First-principles data

[HSE06 on r2SCAN geometries] low-density non-crystalline InGaZnO4 (mass density 5.53 g/cm³), In atom (bonded to 6 O; to 5 O without the defect; 2.68 Å from the defect) at interstitial H (charge +1; as a hydroxyl; nearest metals In at 2.6 Å, In at 2.6 Å, In at 2.7 Å, Ga at 2.8 Å and Ga at 2.8 Å) (remark: such values missed their lab check, which had only other elements; a learned potential made the glass; includes a lasting rearrangement of the glass): quadrupole coupling constant C_Q of ¹¹⁵In = -250 MHz
[r2SCAN+rVV10] wurtzite Al0.75Sc0.25N with Y on 8.33% of the cation sites, (0001) film at +3% biaxial strain, one quasi-random Al32Sc12Y4N48 cell: mean Born effective charge of nitrogen at right angles to the c axis = -2.77 e, mean Born dynamical charge of N along [0001] or [001] (c axis) = -3.02 e
[HISS] near-interface N vacancy in Si3N4/Si(111), 3-coordinated site (all Si) in amorphous Si3N4, 2.2 Å away from interface 2 (remark: one site in one model; shallow levels aren't counted): equilibrium trap charge state with EF at Ev of Si = 1 e, q(EF = EC), Si = -1 e
[r2SCAN ΔSCF on r2SCAN+rVV10 geometries] (101)-oriented α-cristobalite SiO2 with a single-silanol surface concentration of 4.9 × 10¹⁴ cm⁻², O atom (in C12H15HfO; bonded to H and Hf; accepting 2 H bonds from O) of the adsorbed product of the step O-Hf(MeCp)2(OMe)* + H2O → O-Hf(MeCp)2(OH)* + MeOH (earlier: Hf(MeCp)2Me(OMe) binds at O-H and loses Me as CH4), 0.61 nm⁻² coverage (remark: not checked against measurements; the product may have lower forms): O 1s BE shift from O with 2 bonded H neighbors in H2O vapor = -2.43 eV, initial-state component of the O 1s binding energy shift with respect to O coordinated by 2 H atoms in gaseous H2O = 0.49 eV, final-state relaxation contribution to the O 1s chemical shift from oxygen bonded to 2 hydrogen atoms in the free H2O molecule = -2.92 eV
[ωB97X-D3(BJ)] gas-phase insertion Pt(CH3)3Cp + SiH2 → Pt(SiH2CH3)(CH3)2Cp: first reactant's reacting Pt–C bond length = 2.05 angstrom, Mayer bond index for the Pt-C bond that reacts in the first reactant = 0.94, Hirshfeld stockholder charge of the first reactant's platinum atom = 0.49 e
[DD-r2SCAN] diamond (carbon), Ge–vacancy defect pair (Ge_{C}–v_{C}), net magnetization 2 μB (q = 0), 1 μB (q = -1) (remark: such values missed their lab check): Franck–Condon energy EFC in final charge state 0, from the ground-state geometry of initial charge state -1 = 0.06 eV, Huang–Rhys S of the final charge state 0 after a vertical transition at the geometry of charge state -1 = 0.61, ħΩ (charge 0, 0/-1 configuration coordinate) = 103 meV, Franck–Condon energy EFC in final charge state -1, from the ground-state geometry of initial charge state 0 = 0.06 eV, Huang–Rhys S of the final charge state -1 after a vertical transition at the geometry of charge state 0 = 0.61, ħΩ (charge -1, 0/-1 configuration coordinate) = 104 meV
[r2SCAN+rVV10] rock salt AlN with Mg on 4.17% of the cation sites and Ti on 4.17% of the cation sites, stress-free, one quasi-random Al44Mg2Ti2N48 cell: Al effective coordination number = 6.0, mean Al bond length = 2.022 angstrom, Ti effective coordination number = 5.9, mean Ti bond length = 2.044 angstrom, Mg effective coordination number = 6.0, mean Mg bond length = 2.108 angstrom
[r2SCAN] SiO2 on strained Si0.75Ge0.25(110), lattice-matched in-plane to Si, Si dangling bond (backed by three Si, a centre of the Pb family) near the interface, 0.8 Å into the Si0.75Ge0.25 from interface 2, Fermi level at the VBM of Si0.75Ge0.25, against H2 molecules (remark: one site in one model; not checked against measurements): ΔEf (q = +1) from the H-terminated site = 1.26 eV, ΔEf (q = 0) from the H-terminated site = 1.03 eV, ΔEf (q = -1) from the H-terminated site = 1.66 eV